Simulation summary

As1 Ba1 K1 O4 in #62
functional: r2SCAN
elastic constant C11: 85.1 GPa
elastic constant C12: 33.2 GPa
elastic constant C13: 38.5 GPa
elastic constant C22: 85.6 GPa
elastic constant C23: 34.8 GPa
elastic constant C33: 95.3 GPa

Pd5 Sc1 Zr4 in #123
functional: r2SCAN
volume per atom: 18.4 Å^3/atom

O5 Sn2 Zn1 in #63
functional: r2SCAN
hole effective mass along [001]: 0.48 m0
m_h* along b: 6.4 m0
hole effective mass along a: 36 m0

In1 Pa1 Se3 in #63
functional: r²SCAN+rVV10
shortest Pa–Se bond length: 2.77 angstrom
shortest In–Se bond length: 3.02 angstrom

HfTaC in P3m1
functional: r2SCAN
shortest Ta–C bond length: 2.20 angstrom
shortest Hf–C bond length: 2.28 angstrom

Hf4ZrN6 in Cmcm
functional: r2SCAN
density of states at the Fermi level: 0.23 per eV per atom

Br4 Cs1 Pb1 Rb1 in #107
functional: r²SCAN+rVV10
energy separation between the two highest valence bands: 1.16 eV

La2Rh4GeAs3 in P-4m2
functional: r2SCAN
Bader volume averaged over La sites: 20.7 Å^3
Bader volume averaged over Rh sites: 18.6 Å^3
Bader volume averaged over Ge sites: 15.6 Å^3
Bader volume averaged over As sites: 18.1 Å^3